Computed values

Formula	Symmetry	Case	Method	Result
SSb2Te2	Imm2, #44	on the lattice of Ga2STe2	DFT-PBEsol	DOS within ~0.2 eV of EF 0.443 states/eV per atom
Sc2FeAg	P4/mmm	-	DFT-PBEsol	DOS within ~0.2 eV of EF 0.545 states/eV per atom; ⟨vF⟩ 4.373 10⁵ m/s
FeRhSi2Sr2	P-4m2, #115	-	DFT-HSE06	DOS within ~0.2 eV of EF 0.510 states/eV per atom
CoNiPtSi3	Pmm2, #25	-	MVS	DOS within ~0.2 eV of EF 0.523 states/eV per atom